| compound | space group | system | method | remark | result |
|---|---|---|---|---|---|
| native oxide of tungsten, modeled as amorphous WO3 with 4.1 OH per nm² | - | inhibitor layer of pyridine (bound by pyridine + H* → C5H6N*), slab cell with a surface area of 1.46 nm² | r2SCAN+rVV10 | this method missed its lab check on layers' densities and losses; one more molecule would fit; one patch of a glass that a learned potential made; this layer may not form | reaction energy per added molecule (from 0.7 to 1.4 per nm²) -1.06 eV; reaction energy per added molecule (from 1.4 to 2 per nm²) -0.81 eV |
| MFM capacitor at V = 0 (film: Pca21 Hf0.5Zr0.5O2 (001), both electrodes: W (110)) | - | 8-cation-layer ordered-alloy film, bcc-W electrodes strained to the film lattice, monodomain, sharp interfaces, P relative to cubic fluorite, topmost cation layer fully substituted with Al, 1/2 O vacancies at the top interface per cation in that layer, P pointing away from the top electrode | PBEsol with a finer k-mesh on r2SCAN+rVV10 geometries | the same calculation in HSE06 missed its lab check | electron barrier (interface that the polarization points away from) 2.12 eV; electron barrier (interface that the polarization points toward) 1.71 eV; hole barrier (interface that the polarization points away from) 1.95 eV; hole barrier (interface that the polarization points toward) 2.36 eV |
| isolated neutral Pt–Au atom pair | - | lowest-lying state found, taken as positive with the positive pole at Au | scalar-relativistic r2SCAN | - | dipole moment (0.45 Å apart) -0.03 D; dipole moment (0.5 Å apart) -0.03 D; dipole moment (0.6 Å apart) -1.09 D; dipole moment (0.7 Å apart) -1.32 D; dipole moment (0.8 Å apart) -0.77 D; dipole moment (0.9 Å apart) 0.32 D |
| gas-phase protolysis Ni(tmeda)Cl2 + HI → Ni(tmeda)ClI + HCl | - | tmeda: tetramethylethylenediamine | transition-state theory with Eckart tunneling on ωB97M-V//ωB97X-D3(BJ) | this method missed its lab check on rates | log10 of the reaction probability per collision (100 °C, high-pressure limit) -4.5; log10 of the reaction probability per collision (200 °C, high-pressure limit) -4.5; log10 of the reaction probability per collision (300 °C, high-pressure limit) -4.5; log10 of the reaction probability per collision (400 °C, high-pressure limit) -4.5 |
| gaseous FeF2(CO)4⁻ | - | rearranged, anion of: tetracarbonyldifluoroiron | ωB97M-V//ωB97X-D3(BJ) | - | ground-state spin multiplicity 2 |
| single-layer SnTe with the SnS-type structure | - | at +4% strain along the zigzag axis with the other axis held, in a form with no polar shift, on the polar form's lattice | DFT-PBEsol | not checked against measurements; it has no polar well | energy relative to the polar form 0.06 meV per 4-atom cell |
| InGaZnO4 (amorphous) | - | O atom (neighbours Zn at 1.92 Å (which has 4 O), Zn at 2.03 Å (4 O), In at 2.17 Å (6 O), In at 2.23 Å (6 O); 2.58 Å from the defect) at an O vacancy holding one H (charge +1; as H on metal; the missing O was bonded to 1 Ga and 2 Zn; nearest metals Ga at 1.7 Å, Zn at 2.2 Å, Zn at 2.3 Å, Ga at 3.2 Å and Ga at 3.4 Å) | r2SCAN ΔSCF | not checked against measurements; a learned potential made the glass; without the cell's charged background, about 0.2 eV higher per unit of positive charge | core-level O 1s binding-energy shift (relative to its element's mean in the defect-free film) -0.07 eV |
| isolated neutral B–Rh atom pair | - | collision: head-on, energy: CM frame, electronic state: lowest found | scalar-relativistic r2SCAN | not checked against measurements | distance of closest approach (at 1 eV) 1.259 Å; distance of closest approach (at 3 eV) 1.218 Å; distance of closest approach (at 10 eV) 1.120 Å; distance of closest approach (at 30 eV) 0.976 Å; distance of closest approach (at 100 eV) 0.781 Å; distance of closest approach (at 300 eV) 0.581 Å |
| post-reaction complex for the gas-phase ligand metathesis RhCl(CO)2 + SiH2Cl2 → RhH(CO)2 + SiHCl3 | - | total electron spin 0 | ωB97X-D3(BJ) | - | Rh-Cl distance (bond that the reaction breaks) 3.73 Å; Rh-Cl Mayer bond order (bond that the reaction breaks) 0.02; Si-H distance (bond that the reaction breaks) 3.69 Å; Si-H Mayer bond order (bond that the reaction breaks) 0.00; Rh-H distance (bond that the reaction forms) 1.62 Å; Rh-H Mayer bond order (bond that the reaction forms) 0.87 |
| isolated neutral Ti–V atom pair | - | collision: head-on, energy: CM frame, electronic state: lowest found | scalar-relativistic CCSD(T) | not checked against measurements; less sure, as one determinant describes the pair poorly | distance of closest approach (at 1 eV) 1.510 Å; distance of closest approach (at 3 eV) 1.435 Å |
| gas-phase dissociation Mo(NtBu)F2⁻ → MoF2⁻ + NtBu | - | - | ωB97M-V//ωB97X-D3(BJ) | not checked against measurements; a ground state's spin is unsure | dissociation energy at 0 K 4.79 eV |
| the reaction CH3C(O)2CHC(CH2)O* → CH3C(O)2CC(CH2)O* + H* on Mo(111) | - | - | r2SCAN+rVV10//rev-vdW-DF2 | not checked against measurements | reaction energy (each species adsorbed separately) -0.23 eV |
| gas-phase reaction Mo(O)Me4 → Mo(O)Me3 + Me | - | - | CCSD(T)//PBE0-D3(BJ) | - | bond dissociation enthalpy at 298 K 146.7 kJ/mol |
| clean W(110) surface | - | surface W atom (bonded to 10 W, and to C of the adsorbate; 0.1 Å above the adsorbate-free surface's top heavy atom; one of 2 alike) beside the adsorbed product of the step CoCp(CO)2 → Co(C5H5)(CO)* + CO*, at a coverage of 0.88/nm² | r2SCAN+rVV10 | the product may have lower forms | shortest bond length W-W 2.71 Å; longest bond length W-W 3.18 Å; bond length W-C (to the adsorbate) 1.99 Å |
| a-Al2O3 with a surface OH coverage of 7.2 per nm² | - | dimethylbis(methylcyclopentadienyl)hafnium adsorbed, slab cell with a surface area of 2.22 nm² | transition-state theory on ωB97M-V//r2SCAN+rVV10 | not checked against measurements; includes a surface proton's move; one patch of a glass that a learned potential made; the slab has a lower form | Arrhenius activation energy of molecular desorption (250 °C) 1.00 eV; log10 of the rate constant of molecular desorption in s⁻¹ (150 °C) 6.0; log10 of the rate constant of molecular desorption in s⁻¹ (250 °C) 8.3; log10 of the rate constant of molecular desorption in s⁻¹ (350 °C) 9.8; log10 of the rate constant of molecular desorption in s⁻¹ (450 °C) 10.9 |
| isolated neutral Ni–Re atom pair | - | pair energy minus the sum of the isolated-atom energies, lowest state found | scalar-relativistic MP2 | not checked against measurements; lacks spin-orbit coupling, which matters here | interaction energy (1.1 Å apart) 83.48 eV; interaction energy (1.2 Å apart) 49.27 eV; interaction energy (1.3 Å apart) 28.60 eV |
| R-type WSi2N4 bilayer with AbBcBbA BcCaCcB stacking | - | stacking sequence read from the bottom up, capital letters denote anions | optB86b-vdW | not checked against measurements | valence band maximum relative to the vacuum above -5.166 eV; conduction band minimum relative to the vacuum above -3.232 eV |
| L12 Tl3La | Pm-3m | geometry optimized at the r²SCAN level | DFT-r2SCAN | - | ballistic conductance per area (across the (001) plane) 0.561 ×10¹⁵ S/m²; ballistic conductance per area (across the (110) plane) 0.568 ×10¹⁵ S/m²; ballistic conductance per area (across the (111) plane) 0.558 ×10¹⁵ S/m² |
| zinc-blende aluminium phosphide | F-43m | boron interstitial (B_i) | DFT-r2SCAN | - | Bader charge of the B atom (defect charge +3) 0.35 e; Bader charge of the B atom (defect charge +2) 0.11 e; Bader charge of the B atom (defect charge +1) -1.22 e; Bader charge of the B atom (defect charge 0) -0.81 e |
| aqueous conversion of [Cu(C3H4N2)2]⁺ (linear, singlet, ligand bound by 2 ring N, protonated at ring N ×2) to [Cu(C3H4N2)2(H2O)]⁺ (T-shaped, singlet, ligand bound by 2 ring N, protonated at ring N ×2) | - | balanced by liquid water; ligand, in any protonation state: imidazole | PBE0-D3(BJ)/SMD//B3LYP-D4 with no outer waters | not checked against measurements | standard Gibbs energy change at 25 °C 12.8 kJ/mol |
| a-InGaZnO (In:Ga:Zn = 1:3:2) | - | O atom (bonded to 3 Ga; 3.39 Å from the defect) at interstitial H (charge -1; as a hydroxyl; nearest metals Zn at 2.2 Å, Ga at 2.5 Å, Ga at 2.7 Å, In at 2.8 Å and Ga at 3.0 Å) | LAK on r2SCAN geometries | such values missed their lab check; a learned potential made the glass; it may ionize in a larger cell; metals trap two of the electrons, and in HSE06 such forms are almost never as stable as charge +1; includes a lasting rearrangement of the glass | quadrupole coupling C_Q of ¹⁷O 5.63 MHz |
| AlH3* on Rh(111) | - | - | optB88-vdW//rev-vdW-DF2 | the same calculation in rev-vdW-DF2 missed its lab check on binding energies | harmonic free energy of adsorption at 10 Pa (200 °C) -2.41 eV; harmonic free energy of adsorption at 10 Pa (300 °C) -2.18 eV; harmonic free energy of adsorption at 10 Pa (400 °C) -1.95 eV |
| monoclinic gallia | - | hydrogen interstitial (H_i), direction-averaged, defect charge +1, carrier-phonon scattering not included | HSE06 (partly with r2SCAN force constants) + T-matrix and Boltzmann transport | the same calculation in r2SCAN missed its lab check on dopants that give free carriers; the defect's scattering is probably a little low | lattice thermal conductivity at 300 K (1e17 defects/cm³) 16.2 W/(m K); lattice thermal conductivity at 300 K (1e18 defects/cm³) 16.2 W/(m K); lattice thermal conductivity at 300 K (1e19 defects/cm³) 16.1 W/(m K); lattice thermal conductivity at 300 K (1e20 defects/cm³) 15.4 W/(m K); lattice thermal conductivity at 300 K (1e21 defects/cm³) 12.1 W/(m K) |
| a free-standing (111) film of 5 cation layers cut from polar orthorhombic (Pca21) HfO2 | - | polar axis c, with 4 H2O taken up on each face per 45 Å² cell | one-shot HSE06 on r2SCAN+rVV10 orbitals and geometries | not checked against measurements | energy of the crystal that it was cut from relative to the bulk monoclinic (P21/c) phase 71.9 meV per cation |
| the gas-phase reaction SeH(NMe2) → Se + HNMe2 | - | - | CCSD(T)//PBE0-D3(BJ) | not checked against measurements; the products need a change of spin | activation enthalpy at 298 K (one step) 135.0 kJ/mol |
| pyrochlore bismuth iridate | - | geometry optimized at the r²SCAN level | r2SCAN + Boltzmann transport with a constant relaxation time | this method missed its lab check on Hall coefficients for a constant mean free path | ordinary weak-field Hall coefficient at 295 K (negative if electron-like) 3.20 ×10⁻¹⁰ m³/C |
| clean Ru(0001) surface | - | reaction Ru(PhEt)(Et-chd) → Ru(PhEt)* + Et-chd* (Ru(PhEt)(Et-chd) = (1-ethyl-1,4-cyclohexadiene)(ethylbenzene)ruthenium) at a full inhibitor layer of trimethoxy(propyl)silane (bound by Si(nPr)(OMe)3 → SiC6H15O3* + ½ H2; 1.9 per nm²), slab cell with a surface area of 1.57 nm² | rev-vdW-DF2//r2SCAN+rVV10 | not checked against measurements; a spectator ligand has slipped on or left its metal; the inhibitors move aside, over an unknown barrier | reaction energy (from the separated reactants to the adsorbed products) 0.46 eV |
| MgO (magnesia) | Fm-3m | zinc substitutional on magnesium (Zn_Mg), lowest-energy configuration for each charge state | DFT-HSE06 | not checked against measurements | change in formation energy at a hydrostatic volume change of -1.5% (charge 0) 16 meV; change in formation energy at a hydrostatic volume change of +1.5% (charge 0) -15 meV; change in formation energy at -2% biaxial strain in the (001) plane in the most favourable orientation (charge 0) 28 meV; change in formation energy at +2% biaxial strain in the (001) plane in the most favourable orientation (charge 0) -30 meV; change in formation energy at -1% strain under uniaxial stress along [110] in the most favourable orientation (charge 0) 6 meV; change in formation energy at +1% strain under uniaxial stress along [110] in the most favourable orientation (charge 0) -7 meV |
| an isolated pair of neutral Ne and Cl atoms | - | lowest electronic state found, classical scattering by the repulsive part of the potential, by centre-of-mass energy | scalar-relativistic CCSD(T) | not checked against measurements; less sure, as one determinant describes the pair poorly | momentum-transfer cross section (at 1000 eV) 0.601 Å²; momentum-transfer cross section (at 3000 eV) 0.238 Å² |
| amorphous In-Zn oxide (In:Zn = 1:3) | - | O atom (bonded to 4 Zn; 3.84 Å from the defect) at interstitial H (charge +1; as a hydroxyl; nearest metals Zn at 2.3 Å, In at 2.7 Å, Zn at 2.7 Å, Zn at 2.8 Å and In at 2.8 Å) | DFT-r2SCAN | such values missed their lab check; a learned potential made the glass | quadrupole coupling C_Q of ¹⁷O 2.30 MHz; field-gradient asymmetry η 0.78 |
| gas-phase reaction Zr(iBu)(NMe2)3 → Zr(NMe2)3 + iBu | - | - | r2SCAN-D4//PBE0-D3(BJ) | not checked against measurements | bond dissociation enthalpy at 298 K 266.9 kJ/mol |
| zinc-blende aluminium arsenide | - | cobalt substitutional on aluminum (Co_Al) | DFT-r2SCAN | - | distance from the Co atom to its nearest neighbour, As (charge 0) 2.38 Å; displacement of the Co atom from the lattice site (charge 0) 0.02 Å; distance from the Co atom to its nearest neighbour, As (charge -1) 2.40 Å; displacement of the Co atom from the lattice site (charge -1) 0.03 Å |